Computed values

Calculations on K2SrZn2Se3S [Cm, no. 8] with PBEsol+D3(BJ) (remark: doubtful: it includes the strain energy of another functional's geometry) yield a ΔE_mix vs. C2/m K2SrZn2S4 and C2/m K2SrZn2Se4 of 9.863 meV per atom.